Within r2SCAN, an O atom (bonded to 1 In and 3 Zn; 2.93 Å from the defect) at an O vacancy with one H 2.6 Å away (charge -1; as H on metal; the missing O was bonded to 3 In and 1 Zn; the metals nearest to the vacant site are In at 1.8 Å, Zn at 2.3 Å, In at 2.3 Å, In at 2.6 Å and Zn at 2.8 Å) in amorphous indium gallium zinc oxide with an atomic ratio of In:Ga:Zn = 2:1:3 (remark: such values missed their lab check; a learned potential made the glass; it may ionize in a larger cell; metals trap two of the electrons, and in HSE06 such forms are almost never as stable as charge +1; the sign means little, as η is near 1) is found to have a ¹⁷O quadrupolar coupling constant C_Q of 2.35 MHz and a quadrupolar asymmetry of 0.90. An O atom (bonded to 2 Ga and 1 Zn; 3.18 Å from the defect) at interstitial H (charge +1; as a hydroxyl; nearest metals Ga at 2.4 Å, Zn at 2.5 Å, Ga at 2.6 Å, Zn at 3.1 Å and Zn at 3.1 Å) in non-crystalline Ga-Zn oxide of metal composition Ga:Zn = 1:1 was studied in LAK on r²SCAN geometries (remark: such values missed their lab check; a learned potential made the glass; includes a lasting rearrangement of the glass), where its ¹⁷O quadrupolar coupling constant C_Q equals 5.13 MHz. An O atom (bonded to 2 In and 1 Zn at 1.95 to 2.13 Å) in non-crystalline In-Zn oxide of metal composition In:Zn = 1:2 (defect-free, melt-quenched sample 4) was studied in HSE06 on r²SCAN geometries (remark: such values missed their lab check; a learned potential made the glass), where its ¹⁷O quadrupolar coupling constant C_Q equals 3.18 MHz. Within r2SCAN, an O atom (bonded to 1 Ga and 3 Zn; 3.74 Å from the defect) at interstitial H (charge -1; as a hydroxyl; nearest metals Zn at 2.4 Å, Ga at 2.6 Å, Zn at 2.6 Å, Ga at 2.6 Å and Zn at 3.0 Å) in non-crystalline Ga-Zn oxide of metal composition Ga:Zn = 1:2 (remark: such values missed their lab check; a learned potential made the glass; metals trap two of the electrons, and in HSE06 such forms are almost never as stable as charge +1) is found to have a ¹⁷O quadrupolar coupling constant C_Q of 2.22 MHz and a quadrupolar asymmetry of 0.67. Within HSE06 on r²SCAN geometries, an O atom (bonded to 2 Ga and 1 Zn at 1.85 to 1.99 Å) in amorphous Ga-Zn oxide (Ga:Zn = 2:1) (defect-free, quenched sample 5) (remark: such values missed their lab check; a learned potential made the glass) is found to have a ¹⁷O quadrupolar coupling constant C_Q of 5.97 MHz. An O atom (bonded to 3 In and 1 Ga; 2.98 Å from the defect) at interstitial H (charge +1; as a hydroxyl; nearest metals In at 2.4 Å, In at 2.6 Å, In at 2.7 Å, In at 2.8 Å and In at 3.1 Å) in amorphous In-Ga-Zn oxide (In:Ga:Zn = 10:1:1) was studied in LAK on r²SCAN geometries (remark: such values missed their lab check; a learned potential made the glass), where its ¹⁷O quadrupolar coupling constant C_Q equals -2.58 MHz. An O atom (bonded to 2 In and 1 Zn; 3.25 Å from the defect) at an O vacancy with one H 6.0 Å away (charge -1; as H on metal; the missing O was bonded to 1 In and 2 Ga; the metals nearest to the vacant site are In at 2.0 Å, Zn at 2.3 Å, Ga at 2.5 Å, Ga at 3.0 Å and In at 3.1 Å) in amorphous indium gallium zinc oxide with an atomic ratio of In:Ga:Zn = 2:3:1 was studied in LAK on r²SCAN geometries (remark: such values missed their lab check; a learned potential made the glass; it may ionize in a larger cell; metals trap two of the electrons, and in HSE06 such forms are almost never as stable as charge +1), where its ¹⁷O quadrupolar coupling constant C_Q equals 4.91 MHz. An O atom (bonded to 3 In and 1 Zn; 3.55 Å from the defect) at an O vacancy (charge +2; the missing O was bonded to 2 In and 1 Zn; nearest metals In at 2.4 Å, Zn at 2.6 Å, In at 2.8 Å, In at 3.0 Å and In at 3.1 Å) in amorphous In-Zn oxide (In:Zn = 2:1) was studied in r2SCAN (remark: such values missed their lab check; a learned potential made the glass; the sign means little, as η is near 1), where its ¹⁷O quadrupolar coupling constant C_Q equals -3.36 MHz and its quadrupolar asymmetry equals 0.93. An O atom (bonded to 1 In and 2 Ga; 2.40 Å from the defect) at an O vacancy holding one H (charge -1; as H on metal; the missing O was bonded to 1 In and 2 Ga; nearest metals Ga at 1.6 Å, In at 1.7 Å, Ga at 2.2 Å, Ga at 3.3 Å and In at 3.4 Å) in amorphous In-Ga oxide (In:Ga = 1:5) was studied in r2SCAN (remark: such values missed their lab check; a learned potential made the glass; metals trap two of the electrons, and in HSE06 such forms are almost never as stable as charge +1; includes a lasting rearrangement of the glass), where its ¹⁷O quadrupolar coupling constant C_Q equals 5.96 MHz and its quadrupolar asymmetry equals 0.74. Within HSE06 on r²SCAN geometries, an O atom (bonded to 3 Ga; 2.90 Å from the defect) at an O vacancy with one H 2.2 Å away (charge -1; as H on metal; the missing O was bonded to 2 Ga and 1 Zn; the metals nearest to the vacant site are Ga at 1.4 Å, Ga at 1.6 Å, Zn at 2.4 Å, Ga at 2.7 Å and Zn at 3.1 Å) in non-crystalline Ga-Zn oxide of metal composition Ga:Zn = 5:1 (remark: such values missed their lab check; a learned potential made the glass; metals trap two of the electrons) is found to have a ¹⁷O quadrupolar coupling constant C_Q of 6.54 MHz. An O atom (bonded to 1 In and 2 Ga at 1.83 to 2.11 Å) in non-crystalline In-Ga oxide of metal composition In:Ga = 1:1 (defect-free, melt-quenched sample 5) was studied in r2SCAN (remark: such values missed their lab check; a learned potential made the glass), where its ¹⁷O quadrupolar coupling constant C_Q equals 5.02 MHz and its quadrupolar asymmetry equals 0.25. Within LAK on r²SCAN geometries, an O atom (bonded to 2 Ga and 1 Zn; 2.98 Å from the defect) (the higher in coupling of 2 such) at an O vacancy holding one H (charge +1; as H on metal; the missing O was bonded to 2 Ga and 1 Zn; nearest metals Ga at 1.9 Å, Ga at 1.9 Å, Zn at 2.3 Å, Zn at 3.6 Å and Zn at 3.7 Å) in amorphous indium gallium zinc oxide with an atomic ratio of In:Ga:Zn = 1:4:1 (remark: such values missed their lab check; a learned potential made the glass) is found to have a ¹⁷O quadrupolar coupling constant C_Q of 5.76 MHz. Within r2SCAN, an O atom (bonded to 1 In, 1 Ga and 1 Zn at 1.88 to 2.10 Å) in amorphous indium gallium zinc oxide with an atomic ratio of In:Ga:Zn = 3:1:1 (defect-free, melt-quenched sample 8) (remark: such values missed their lab check; a learned potential made the glass) is found to have a ¹⁷O quadrupolar coupling constant C_Q of 3.34 MHz and a quadrupolar asymmetry of 0.17. Within LAK on r²SCAN geometries, an O atom (bonded to 3 In and 1 Ga; 3.00 Å from the defect) at an O vacancy (charge 0; the missing O was bonded to 1 In and 2 Ga; nearest metals Ga at 1.5 Å, In at 2.1 Å, Ga at 2.1 Å, In at 3.0 Å and In at 3.5 Å) in non-crystalline In-Ga oxide of metal composition In:Ga = 2:1 (remark: such values missed their lab check; a learned potential made the glass) is found to have a ¹⁷O quadrupolar coupling constant C_Q of -2.48 MHz. Within r2SCAN, an O atom (bonded to 3 In and 1 Ga; 2.76 Å from the defect) at interstitial H (charge -1; as a hydroxyl; nearest metals Zn at 2.4 Å, Ga at 2.4 Å, Ga at 2.5 Å, Ga at 2.7 Å and In at 2.9 Å) in amorphous indium gallium zinc oxide with an atomic ratio of In:Ga:Zn = 3:2:1 (remark: such values missed their lab check; a learned potential made the glass; metals trap two of the electrons, and in HSE06 such forms are almost never as stable as charge +1; includes a lasting rearrangement of the glass) is found to have a ¹⁷O quadrupolar coupling constant C_Q of 2.38 MHz and a quadrupolar asymmetry of 0.78. An O atom (bonded to 2 In and 1 Ga; 2.40 Å from the defect) at interstitial H (charge +1; as a hydroxyl; nearest metals In at 2.5 Å, In at 2.6 Å, Ga at 2.9 Å, In at 3.2 Å and In at 3.5 Å) in InGaZnO$_4$ (amorphous, low density, 5.53 g/cm³) was studied in HSE06 on r²SCAN geometries (remark: such values missed their lab check; a learned potential made the glass), where its ¹⁷O quadrupolar coupling constant C_Q equals 4.64 MHz. An O atom (neighbours Ga at 1.84 Å (which has 4 O), Zn at 1.91 Å (4 O), Zn at 2.02 Å (4 O); 3.53 Å from the defect) at an O vacancy holding one H (charge -1; as H on metal; the missing O was bonded to 4 Zn; nearest metals Zn at 1.6 Å, Zn at 1.8 Å, Zn at 1.8 Å, Zn at 2.5 Å and Zn at 3.4 Å) in amorphous Ga-Zn oxide (Ga:Zn = 1:5) was studied in LAK on r²SCAN geometries (remark: such values missed their lab check; a learned potential made the glass; metals trap two of the electrons, and in HSE06 such forms are almost never as stable as charge +1), where its ¹⁷O quadrupolar coupling constant C_Q equals -2.82 MHz and its quadrupolar asymmetry equals 0.83. An O atom (bonded to 4 In at 2.08 to 2.23 Å) in amorphous In-Zn oxide (In:Zn = 5:1) (defect-free, quenched sample 4) was studied in r2SCAN (remark: such values missed their lab check; a learned potential made the glass), where its ¹⁷O quadrupolar coupling constant C_Q equals 2.82 MHz and its quadrupolar asymmetry equals 0.89. An O atom (bonded to 3 Ga; 3.84 Å from the defect) at interstitial H (charge -1; as a hydroxyl; nearest metals Ga at 2.5 Å, Ga at 2.6 Å, In at 2.6 Å, Ga at 2.8 Å and In at 2.8 Å) in non-crystalline In-Ga oxide of metal composition In:Ga = 1:2 was studied in LAK on r²SCAN geometries (remark: such values missed their lab check; a learned potential made the glass; metals trap two of the electrons, and in HSE06 such forms are almost never as stable as charge +1; includes a lasting rearrangement of the glass), where its ¹⁷O quadrupolar coupling constant C_Q equals 4.51 MHz. Within r2SCAN, an O atom (bonded to 4 Zn; to 1 In and 3 Zn without the defect; 2.85 Å from the defect) at interstitial H (charge -1; as a hydroxyl; nearest metals Zn at 2.4 Å, Zn at 2.4 Å, Zn at 2.7 Å, Zn at 2.7 Å and Zn at 3.0 Å) in non-crystalline In-Zn oxide of metal composition In:Zn = 1:5 (remark: such values missed their lab check; a learned potential made the glass; it may ionize in a larger cell; metals trap two of the electrons, and in HSE06 such forms are almost never as stable as charge +1; includes a lasting rearrangement of the glass) is found to have a ¹⁷O quadrupolar coupling constant C_Q of 1.37 MHz and a quadrupolar asymmetry of 0.79. Within LAK on r²SCAN geometries, an O atom (bonded to 3 Ga; 2.72 Å from the defect) at an O vacancy (charge 0; the missing O was bonded to 2 Ga; nearest metals Ga at 1.4 Å, Ga at 1.6 Å, Ga at 2.7 Å, Ga at 3.6 Å and Ga at 3.6 Å) in Ga$_2$O$_3$ in the amorphous phase (remark: such values missed their lab check; a learned potential made the glass) is found to have a ¹⁷O quadrupolar coupling constant C_Q of 3.76 MHz. An O atom (bonded to 1 In and 3 Zn; 2.70 Å from the defect) at an O vacancy holding one H (charge +1; as H on metal; the missing O was bonded to 1 In and 3 Zn; nearest metals Zn at 2.0 Å, In at 2.2 Å, Zn at 2.3 Å, In at 3.0 Å and Zn at 3.1 Å) in non-crystalline In-Zn oxide of metal composition In:Zn = 1:1 was studied in HSE06 on r²SCAN geometries (remark: such values missed their lab check; a learned potential made the glass; includes a lasting rearrangement of the glass; the sign means little, as η is near 1), where its ¹⁷O quadrupolar coupling constant C_Q equals -2.62 MHz. An O atom (bonded to 3 In; to 4 In without the defect; 2.81 Å from the defect) at interstitial H (charge -1; as a hydroxyl; nearest metals Ga at 2.4 Å, In at 2.7 Å, In at 2.7 Å, In at 2.9 Å and In at 3.1 Å) in amorphous indium gallium zinc oxide with an atomic ratio of In:Ga:Zn = 4:1:1 was studied in r2SCAN (remark: such values missed their lab check; a learned potential made the glass; metals trap two of the electrons, and in HSE06 such forms are almost never as stable as charge +1; includes a lasting rearrangement of the glass), where its ¹⁷O quadrupolar coupling constant C_Q equals -2.60 MHz and its quadrupolar asymmetry equals 0.86. An O atom (bonded to 2 In and 2 Zn; 3.84 Å from the defect) at interstitial H (charge +1; as a hydroxyl; nearest metals In at 2.5 Å, Ga at 2.5 Å, In at 2.6 Å, In at 2.7 Å and Zn at 2.8 Å) in amorphous indium gallium zinc oxide with an atomic ratio of In:Ga:Zn = 3:1:2 was studied in HSE06 on r²SCAN geometries (remark: such values missed their lab check; a learned potential made the glass), where its ¹⁷O quadrupolar coupling constant C_Q equals -2.37 MHz.